DFT results

Calculations on the reaction SiH3Cl(g) → SiH3* + Cl* (dissociative adsorption) at the two atoms of one dimer (bare Ge and bare Ge) on H-terminated Si(001)-(2×1) except at the reaction site (surface cell area 2.36 nm²) with r2SCAN+rVV10 (remark: this method missed its lab check on barriers) yield an activation energy from the adsorbed state of 0.37 eV, an energy of the transition state above the separated reactants of -0.05 eV, a reverse activation energy of 1.67 eV and an overall activation energy, largest rise from any state to a later one of 0.37 eV.
Calculations on the reaction F* + HfCl4 → Cl* + HfFCl3 on F-terminated TiN(111) (a full F monolayer on the sites of the next N layer) (0.93 nm² surface unit cell) with r2SCAN+rVV10 (remark: this method missed its lab check on barriers) yield an activation barrier from the adsorbed state of 0.89 eV and a saddle-point energy relative to the isolated reactants of 0.45 eV.
With r2SCAN+rVV10, we obtain for the etch step (*O)3Si(OCH3) + HF(g) → (*O)2SiF(OCH3) + *OH (HF breaking the Si-O back bond) on α-cristobalite SiO2(101) slab terminated by 4.9 single Si–OH groups per nm² of surface (1.63 nm² supercell) (remark: this method missed its lab check on barriers) an activation energy from the adsorbed state of 1.61 eV, a ΔE_TS vs. isolated reactants of 0.84 eV and a reverse activation energy of 0.64 eV.
Calculations on the ligand transfer Cl* + Zn(C2H5)2 → C2H5* + ZnCl(C2H5), which hands C2H5 to a top Hf atom (originally bonded to 4 O and 3 Cl) on chlorinated m-HfO2(-111) with 9.2 Cl/nm² (surface unit cell of 1.31 nm²) with ωB97M-V//r2SCAN+rVV10 (remark: r2SCAN+rVV10 missed its lab check on barriers; a lower path may exist; includes the strain of a crowded layer; the products lie above the transition state; the saddle covers only part of the step) yield an activation energy from the adsorbed state of 1.17 eV and a ΔE_TS (relative to the separated reactants) of 0.55 eV.
With r2SCAN+rVV10, we obtain for the reaction N-MoF5* + N2H4 → N-MoF4(NHNH2)* + HF (co-reactant's ligand exchange; following N-H* + MoF6 → N-MoF5* + HF; the grafted Mo is bonded to one N of the surface; one surface proton has also moved) on β-Si3N4(0001) with 6.0 NH2 and 6.0 NH per nm² (1.50 nm² cell) (remark: this method missed its lab check on barriers; a higher saddle may lie on the way; the saddle covers only a later part of the step) an activation energy from the adsorbed state of 0.63 eV, an energy of the transition state above the separated reactants of -0.22 eV, an energy barrier of the reverse surface reaction, from adsorbed products of 0.46 eV and an energetic span of the reaction path, desorption included (largest rise from any state to a later one) of 0.96 eV.
With r2SCAN+rVV10, we obtain for the reaction SnCl4(g) + H* → SnCl3* + HCl(g) (exchange with a surface group; the two bonds swap partners) at a surface Ge atom on H-terminated Ge(111) (surface cell area 1.25 nm²) (remark: not checked against measurements; a lower path may exist) an activation energy from the adsorbed state of 1.49 eV, an energy of the transition state above the separated reactants of 1.16 eV, an energy barrier of the reverse surface reaction, from adsorbed products of 1.86 eV and an energetic span of the reaction path, desorption included (largest rise from any state to a later one) of 1.49 eV.
With HSE06-D3(BJ)//r2SCAN+rVV10, we obtain for the reaction H2 → H* + H* (opening one of the surface's Si-Si bonds) on H-terminated Si(100)-(2×1), one H per surface dimer atom (1.18 nm² surface unit cell) (remark: r2SCAN+rVV10 missed its lab check on barriers) an activation barrier from the adsorbed state of 2.50 eV and a saddle-point energy relative to the isolated reactants of 2.42 eV.
Calculations on the reaction InCp → In* + C5H5* (InCp = (cyclopentadienyl)indium) on amorphous Al2O3 film surface with an areal OH density of 7.2/nm² (1.11 nm² surface unit cell) with HSE06-D3(BJ)//r2SCAN+rVV10 (remark: r2SCAN+rVV10 missed its lab check on barriers; a higher saddle may lie on the way; one patch of a glass that a learned potential made; other bonds change too; the adsorbed molecule has a nearly broken bond; the slab has a lower form) yield an activation barrier from the adsorbed state of 0.80 eV.